## a-InGaZnO₄ at a low density of 4.75 g/cm³, In atom (neighbours O at 2.10, 2.10, 2.10, 2.21 and 2.35 Å; H at 2.28 Å; nearest metal Ga at 2.96 Å; 2.28 Å from the defect) at an O vacancy holding two H (charge +1; as two H on metals; the missing O was bonded to 2 In and 1 Ga; nearest metals Ga at 1.7 Å, In at 2.0 Å, In at 2.4 Å, Ga at 3.3 Å and Zn at 3.9 Å)
DFT (r2SCAN) results
remark: a learned potential made the glass; the structure isn't a minimum in HSE06; this form is never the stable one in HSE06
s-like net spin within the atom's PAW radius: -0.006 electrons
p-electron spin moment of the atom within its PAW sphere: -0.003 electrons
d component of the site-projected spin magnetisation (PAW sphere): 0.003 electrons

## amorphous In-Ga mixed oxide with a molar In-to-Ga ratio of 1:5, nearest metal to an H on metal at an O vacancy holding one H (charge +1)
r2SCAN ΔSCF results
remark: not checked against measurements; a learned potential made the glass; some sites include a lasting rearrangement of the glass
Ga 2p XPS BE shift variability between sites where the probed atom is Ga (1 SD, n = 6): 0.29 eV

## the gas-phase dissociative ionization e⁻ + GeMeI3 → GeI3⁺ + CH3 + 2 e⁻
PBE0-D3(BJ)//ωB97X-D3(BJ) results
remark: not checked against measurements
0 K thermochemical limit for the reaction: 10.49 eV

## perovskite superlattice with SrTiO₃ and SrZrO₃ layered parallel to the (111) plane, 2 and 2 cation planes in turn, stress-free, space group Pc, pseudocubic axes a ≤ b ≤ c
DFT (PBEsol) results
remark: not checked against measurements; omits the quantum motion that keeps real SrTiO3 non-polar
average polar displacement of Ti along a: 0.008 Å
avg. Ti polar shift ∥ b: 0.004 Å
c component of the average Ti polar displacement: 0.004 Å
ionic contribution to the polarization based on formal charges: 0.7 μC/cm²

## unmodified WO₃(001) in the monoclinic phase, ordered monolayer of the sulfonic acid C12H26O3S (R-SO3H → RSO3* + H*, R = dodecyl, H* on a surface anion)
BEEF-vdW on rev-vdW-DF2 geometries results
remark: this kind of calculation missed its lab check; at one density or more, protons moved, so the layer isn't quite the equation's product
coverage Γ with the lowest energy per adsorbed molecule (1.84 or 3.69): 1.84 molecules/nm²

## O vacancy in the near-interface region of crystalline monoclinic HfO₂(001) on amorphous SiO₂, 2.2 Å into the amorphous SiO2 from interface 1, total charge 0, reaction: Si-Si + H2 → Si-H + H-Si
DFT (r2SCAN) results
remark: one path at one site in one model; an end point may not be fully relaxed; may include a change elsewhere in the stack; the path dips below its end; not checked against measurements
reaction energy (negative = exothermic): -0.58 eV

## insertion channel of the gas-phase SiH₂ + ScCl₃ reaction leading to Sc(SiH₂Cl)Cl₂
PW6B95-D3(BJ)//ωB97X-D3(BJ) results
remark: the same calculation in ωB97M-V missed its lab check on transition metals' reaction enthalpies; the bond is only partly broken in the product
ΔH_rxn at 298 K: -171.6 kJ/mol

## clean W(110), reaction HfCl4 → HfCl3* + Cl* at a full inhibitor layer of methanethiol (bound by MeSH → CH3S* + ½ H2; 8.1 per nm²), simulation cell cross-section 1.48 nm²
r2SCAN+rVV10 results
remark: not checked against measurements; a product has no bond to the surface, and might desorb; other bonds change too; the inhibitors move aside, over an unknown barrier
E(adsorbed products) − E(separated reactants): -0.93 eV

## gaseous ZrS2⁻, doublet, anion of: zirconium disulfide
ωB97X-D3(BJ) results
Hirshfeld charge of the zirconium atom: 0.20 e
partial charge per S atom (Hirshfeld): -0.60 e
Zr Hirshfeld spin population: 0.98
Hirshfeld spin population on each S atom: 0.01

## gaseous iodomethane (CH3I), C atom (bonded to 3 H and I), molecule in vacuo
PBEsol ΔSCF on r2SCAN+rVV10 geometries results
vacuum-referenced C 1s core-level binding energy calibrated against one experimental peak: 291.65 eV
C 1s XPS peak shift in binding energy, referenced to C with 4 bonded H neighbours in CH₄ vapour: 0.81 eV

## tetragonal (P42/nmc) ZrO2 with La on 3.12% of the cation sites and F on 1.56% of the anion sites, stress-free, one quasi-random Zr31LaO63F cell
r2SCAN+rVV10 results
effective coordination number (ECN) of F: 2.9
mean bond length at F sites: 2.228 Å

## cobalt disilicide (space group Fm3̄m, no. 225), Nb_{Si}
DFT (r2SCAN) results
relaxation volume in a 192-site supercell: 9.1 Å3
separation between the defect atom and its nearest Co neighbour: 2.36 Å
Bader charge on the Nb point-defect atom: 1.26 e